{"compound": "otherwise clean InP(111)A-2×2", "system": "reaction C2H5* → H* + C2H4(g) (β-hydride elimination; the group's β H atom goes to a surface P atom that is bonded to its site) at two bonded surface atoms (In-C2H5 and bare P), 1.80 nm² cell", "method": "r2SCAN+rVV10", "remark": "not checked against measurements", "reaction energy with products at infinite separation [eV]": 0.95, "pre-desorption reaction energy (to adsorbed products) [eV]": 0.69, "E_des of the gaseous product [eV]": 0.26}
{"compound": "gaseous BMe(NC4H8)", "system": "name: methyl(pyrrolidino)boron", "method": "ωB97M-V//ωB97X-D3(BJ)", "remark": "not checked against measurements; the ion is at best metastable", "electron affinity (adiabatic) [eV]": -0.06}